DFT results

monoclinic ordered Sn0.125Ge0.875Se (Cm, No. 8) was studied in r2SCAN+rVV10, where its excess enthalpy over a mechanical mixture of Pnma SnSe and Pnma GeSe equals 3.500 meV per atom. Within PET-OMat-S (machine-learned potential), monoclinic ordered Sn0.375Ge0.625Se (Cm, No. 8) (remark: doubtful: it includes the strain energy of another functional's geometry) is found to have an excess enthalpy over a mechanical mixture of Pnma SnSe and Pnma GeSe of 4.612 meV per atom.